First-principles data

Sc3SiS2 [Immm] by LAK → density of states within about 0.4 eV of the Fermi level 0.298 states/eV per atom
CuAuRh2Mg4 [R-3m], neutral vacancy on the rhodium sublattice, 32-atom cell, from the pure elements by MS-B86bl (remark: doubtful: it includes the strain energy of another functional's geometry) → formation energy 0.77 eV
PdRu4Si5 (110) surface [P4/mmm], 6.2 Å film by HISS → calculated band gap 0.00 eV
Fe3Al2Si3 [P-1], Pd substituting for Al (13-fold site), 1 in 8 by LMBJ → calculated gap between filled and empty levels 0.000 eV
RuTiO4 [P21/c] by r2SCAN meta-GGA → calculated band gap 0.00 eV
Al3N2P [Cm], neutral vacancy on the phosphorus sublattice (site 1 of 2), 36-atom cell, from the pure elements by PET-OMat-S (machine-learned potential) → formation energy 1.29 eV
La3Sb (311) surface [Pm-3m], 8.9 Å film by HSE06 hybrid DFT → calculated band gap 0.00 eV
ZnNi2Mn (100) surface [I4/mmm], 3.7 Å film by DFT (PBEsol) → mean distance to the nearest neighbour 2.431 Å, distance between the film's outermost nuclei 2.113 Å, shortest distance between two atoms 2.414 Å
NiAs-type titanium monoselenide [P63/mmc] by WC → density of states within about 0.2 eV of the Fermi level 0.676 states/eV per atom, mean Fermi velocity 2.432 10⁵ m/s
AlCrTiC [P-6m2], neutral vacancy on the carbon sublattice, 32-atom cell, from the pure elements by HSE06 hybrid DFT (remark: doubtful: it includes the strain energy of another functional's geometry) → formation energy -2.96 eV
NbZr2HfN4 [P2/m], nitrogen-site carbon (next to 2 Hf, 1 Nb and 3 Zr), 1 in 16 by r2SCAN meta-GGA → lattice constant a 5.544 Å, lattice constant b 3.209 Å, lattice constant c 5.562 Å, mean distance from the doped site to its 6 nearest neighbours 2.239 Å, change in volume per atom 0.498 %
ordered Hg0.25Zn0.75S0.625Se0.375 [R3m] by SOGGA → calculated gap between filled and empty levels 0.000 eV
Sc3InC [R-3m], Ge substituting for In, 1 in 7 by HSE06 hybrid DFT → density of states within about 0.4 eV of the Fermi level 0.177 states/eV per atom
Fe13Ge3 [Pm-3m], Au substituting for Fe (site 2 of 4), 1 in 26 by r2SCAN meta-GGA → lattice constant a 5.804 Å, mean distance from the doped site to its 8 nearest neighbours 2.580 Å, change in volume per atom 1.817 %
WTaS3Se [Pm] by r2SCAN meta-GGA → density of states within about 0.4 eV of the Fermi level 0.416 states/eV per atom
molybdenum monoarsenide (11-20) surface [P-6m2], 10.0 Å film by DFT (PBEsol) → surface energy 2.11 J/m²
Sc6C2Bi3 [I4/mmm], (101) surface, 4.3 Å film by DFT-LDA → density of states within about 0.2 eV of the Fermi level 0.963 states/eV per atom
Rh4SiP [R-3m], phosphorus-site selenium, 1 in 4 by DFT (PBEsol) → substitution energy 1.78 eV
Sn4Au3Ba2Ge [P-4m2], neutral vacancy on the gold sublattice (4-fold site), 30-atom cell, from the pure elements by HSE06 hybrid DFT (remark: doubtful: it includes the strain energy of another functional's geometry) → formation energy 1.14 eV
HfZr3WC5 [R3m], neutral C vacancy (site 4 of 5), 30-atom cell, from the pure elements by r2SCAN meta-GGA → formation energy -0.17 eV
Fe2ScLaO6 [R3], neutral vacancy on the lanthanum sublattice, 40-atom cell, from the pure elements by r2SCAN meta-GGA (remark: doubtful) → formation energy 9.73 eV
ordered Ca2Ir2GaSi0.5Ge0.5 [I4mm] by r2SCAN meta-GGA → volume 20.5 Å³ per atom
GaFe2Si [P4/mmm], silicon-site indium, 1 in 8 by PBEsol+DMFT → largest lasting moment of a d shell in the paramagnet 0.424 μB, largest instantaneous moment of a d shell 1.697 μB
CuCaSrGe2Si [Fmmm], neutral calcium-on-strontium antisite, 24-atom cell by DFT (PBEsol) → density of states within about 0.4 eV of the Fermi level 0.258 states/eV per atom